Simulation summary

compound; case; functional; remark; ¹⁷O NMR quadrupolar coupling parameter C_Q [MHz]
a-InGaZnO₄ (cooling rate 270 K/ps); "O atom (bonded to 2 Ga and 2 Zn; 2.48 Å from the defect) at interstitial H (charge +1; as a hydroxyl; nearest metals Ga at 2.3 Å, Zn at 2.5 Å, Zn at 2.6 Å, Ga at 2.6 Å and Zn at 2.8 Å)"; HSE06 on r²SCAN geometries; "such values missed their lab check; a learned potential made the glass; includes a lasting rearrangement of the glass"; 3.99